DFT results

DFT-r2SCAN gives the MoMg15Si16O48(111) surface [No. 8] a surface energy of 1.01 J/m2.